DFT results

BaAu3Si [Pm-3m]
functional: hybrid DFT (HSE06)
remark: doubtful: it includes the strain energy of another functional's geometry
E − E(I4mm): 59.07 meV/atom